First-principles data

1. BaCrSn2Cl8 (P-1): r2SCAN+U+rVV10 energy above the convex hull 84 meV per atom, density 3.36 g/cc, spin-orbit-corrected formation energy per atom -1.558 eV per atom
2. Fe5CoPt4 (Pmmm): r²SCAN Co magnetic moment 1.92 μ_B
3. SrMn2O4 (Pmmn): r2SCAN+U max. atomic-sphere spin moment m_s 3.30 μ_B, splitting between spin-up and spin-down bands averaged over the top 1 eV of filled states 0.018 eV, mean spin-splitting energy over the first 1 eV of the unoccupied bands 0.006 eV, altermagnetic stabilisation energy, min E_other − min E_AM 0.2 meV per magnetic atom
4. Rb6Be8O11 (P-1): r²SCAN minimum Be–O interatomic distance 1.50 Å, minimum Rb–O interatomic distance 2.77 Å
5. Sr5PbTe6 (C2/m): r2SCAN shifted to the HSE06 gap+SOC static index of refraction (electronic only) 2.56, ε_∞ 6.53, real refractive index (589 nm) 2.85, long-wavelength refractive-index anisotropy 0.002, optical birefringence at 589 nm 0.007, direct absorption edge (α = 1 μm⁻¹) 2.70 eV
6. RBBF (RbBe2(BO3)F2) (R32): r²SCAN band gap pressure coefficient 182 meV/GPa, calculated band gap volume deformation potential -6.18 eV, calculated dE_g^dir/d ln V -6.32 eV, hydrostatic bulk modulus 33.9 GPa
7. MgNiGeO4 (Imma): r2SCAN+U band gap pressure coefficient 25.1 meV/GPa, calculated band gap volume deformation potential -4.82 eV, calculated dE_g^dir/d ln V -4.82 eV, d ln μ/d ln V of the magnetic moment μ 0.01, hydrostatic bulk modulus 192 GPa
8. YHfP2 (R-3m): r²SCAN density of states at the Fermi energy including spin-orbit interaction 0.35 per eV per atom, cohesion energy calculated with SO coupling 5.86 eV per atom
9. Rh5Ir (P4/mmm), Mössbauer hyperfine parameters of 193Ir: r²SCAN chemical isomer shift of Ir relative to iridium metal 0.55 mm/s
10. Ti3NiPd3 (C2/m): r²SCAN average Bader charge of Ti 1.34 e, average Bader charge of Ni -0.76 e, average Bader charge of Pd -1.09 e
11. LiTlMoCl6 (C2): r2SCAN+U+rVV10 principal EFG component V_zz at the Mo site -13.8 ×10²¹ V/m², quadrupole asymmetry parameter for molybdenum 0.23, Mo quadrupolar coupling magnitude 7.35 MHz, frequency of the uppermost Mo NQR line 2.18 MHz
12. Sn2BiSb2 (R-3m): r2SCAN+rVV10 ρλ product along the least favorable axis 11.3 ×10⁻¹⁶ Ω m²
13. Y5TaRu6 (Immm): r²SCAN (remark: metallic, and in good metals electrons carry most of the heat) B/G ratio 2.24, longitudinal speed of sound 4.88 km/s, shear wave velocity 2.58 km/s, Debye sound velocity v_D 2.88 km/s, T_Debye 323 K, minimum lattice thermal conductivity 0.79 W m-1 K-1
14. Rh3Zn2Ga (Cmmm): r²SCAN C11 338 GPa, C12 116 GPa, C13 155 GPa, C22 337 GPa, C23 155 GPa, C33 296 GPa
15. Cm2GeCl2 (P-3m1): r2SCAN+rVV10 shifted to the HSE06 gap static index of refraction (electronic only) 3.53, ε_∞ 12.4, real refractive index (589 nm) 2.63, long-wavelength refractive-index anisotropy 1.109, optical birefringence at 589 nm 1.505, direct absorption edge (α = 1 μm⁻¹) 0.75 eV
16. Ra3Hf2O7 (I4/mmm): r²SCAN energy above the convex hull 0.0 meV per atom, E_coh per atom 6.50 eV per atom, density 9.58 g/cc, spin-orbit-corrected formation energy per atom -3.414 eV per atom